Computed values

Calculations on a sheet of trigonal PbZrBr6 [P312] (2-layer slab) with DFT (LDA) yield a cleaving energy of 0.14 J m-2. Calculations on monoclinic Ta4Nb2N3 [C2/m] with PET-OMAD-S (machine-learned potential) yield a polycrystalline transverse sound velocity of 2.968 km s⁻¹ and an elastic Debye temperature θD of 418.3 K. With DFT-PBEsol, we obtain for the (11-20) surface of trigonal Cd3S2Se [P-3m1] (film thickness 3.9 Å) a conduction band minimum below the vacuum level of 4.34 eV. Calculations on V_O^0 in spinel magnesium orthogermanate (28 atoms per supercell, pure elements as reference) with DFT-PBEsol yield an E_f of 4.62 eV. Calculations on CsCl-type RuTi with revTPSS yield a density of states N(E) averaged over approximately EF ± 0.4 eV of 0.273 states/eV per atom. Calculations on Mo_Nb^0 in trigonal NbWMo [P3m1] (calculated in a cell of 27 atoms) with DFT (r2SCAN) yield a density of states N(E) averaged over approximately EF ± 0.4 eV of 0.453 states/eV per atom. Calculations on HfGeO4 [Cmmm] (under -0.8% of biaxial strain in the (010) plane (on the ordered crystal's own axes)) with DFT-PBEsol yield a cell parameter a of 6.447 angstrom, a b-axis length of 6.633 angstrom and a lattice parameter c of 3.019 angstrom. With DFT-PBEsol, we obtain for orthorhombic Sc2HfZrCo4In2 [Amm2] (remark: doubtful: it includes the strain energy of another functional's geometry) a heat of formation of -0.32 eV atom⁻¹. With AM05, we obtain for B1 zirconium(III) nitride (remark: doubtful: it includes the strain energy of another functional's geometry) a heat of formation of -2.07 eV atom⁻¹. In the lab, ZrN (Fm-3m) shows a formation enthalpy of -1.89 eV/atom (298 K). Calculations on the (110) surface of cubic Co2ZnGe [Fm-3m] (film thickness 6.0 Å) with DFT-PBE (remark: doubtful: it includes the strain energy of another functional's geometry) yield a γ_surf of 1.28 J m-2. Calculations on the (10-10) surface of trigonal LiGaS2 (lithium gallium disulfide) [P-3m1] (film thickness 18.3 Å) with DFT-PBEsol yield a conduction band minimum below the vacuum level of 4.98 eV. Calculations on a neutral B vacancy (next to 5 B and 1 C) in rhombohedral B4C [R-3m] (30-atom cell) with DFT-PBE (remark: doubtful) yield a net spin magnetisation per cell of 0.363 μ_B and a maximum site-projected spin moment of 0.019 μ_B.